Computed values

| compound | symmetry | case | method | E<sub>rel</sub> (reference: P2 ordering, 75% unlike pairs) [meV per atom] |
|---|---|---|---|---|
| Sc<sub>2</sub>TaNbO<sub>8</sub> (scandium tantalum niobium oxide) | P2 | P2 ordered phase, 50% dissimilar pairs | PBEsol | 42.74 |